Simulation summary

transition-state theory on r2SCAN+rVV10 (no better than guessing on published processes) gives the initial uptake of MoCl5 after the inhibitor pyridine (100 Pa; a full layer wherever it stays) on bare Mo(110) surface relative to amorphous TiO2 with 4.1 OH nm⁻² (10 Pa precursor partial pressure) (remark: this method missed its lab check on sticking probabilities; first steps on ideal surfaces, not a film's selectivity; one patch of a glass that a learned potential made; this approach missed its lab check on selectivity; uptake on Mo(110) may be too high) a log10 of the uptake rate on Mo(110) over that on TiO2 (250 °C) of 0.0 and a log10 of the uptake rate on Mo(110) over that on TiO2 (400 °C) of 0.1.